Computed values

a bilayer of α-In2Se3-type Al2Se3 (fourfold side down) midway between AbBcA BaAcB and AbBcA CbBaC stacking, sites lettered from the bottom, anions in capitals / optB86b-vdW (remark: not checked against measurements; rough, as the gap is nearly or fully closed) / electrostatic potential of the top vacuum region relative to the bottom one -3320.7 mV
reaction Co(acac)2* → Co(acac)* + acac* on Co/Si-terminated CoSi2(110), acac: acetylacetonate / optB88-vdW//rev-vdW-DF2 (remark: the same calculation in rev-vdW-DF2 missed its lab check) / Ea from the adsorbed reactant 0.90 eV / apparent activation energy relative to the gas-phase reactant -2.23 eV
HfO₂:Y (Pca2₁, 6.25% cation-site substitution, 1.56% of O sites vacant for charge balance), biaxially strained (-3%) (111) film, single Hf₃₀Y₂O₆₃ SQS, coherent polarization reversal by exchange of the polar and nonpolar spacer layers / r2SCAN (remark: not checked against measurements) / E_reversed − E_initial (dopants fixed in place) 19.3 meV per formula unit / spontaneous polarization Ps (half the switched charge along c) 52.5 μC/cm²
Pca2_1 Hf₀.₅Zr₀.₅O₂(001) ferroelectric capacitor with RuAl(110) top and bottom electrodes in short circuit, 8 cation planes thick, ordered alloy, CsCl-type RuAl strained to fit the film, abrupt single-domain model, polarization counted from cubic fluorite, with 1/2 O removed for each outermost cation at its top interface, polarized toward the top interface, at the interface that the polarization points away from / r2SCAN+rVV10 (remark: not checked against measurements) / 2D density of O(film)···Al(electrode) close contacts 7.6 per nm² / length of the shortest contact between oxygen in the film and aluminum in the electrode 1.83 Å / interatomic distance averaged over O(film)···Al(electrode) contacts 1.86 Å / 2D density of O(film)···Ru(electrode) close contacts 11.4 per nm² / length of the shortest contact between oxygen in the film and ruthenium in the electrode 2.14 Å / interatomic distance averaged over O(film)···Ru(electrode) contacts 2.22 Å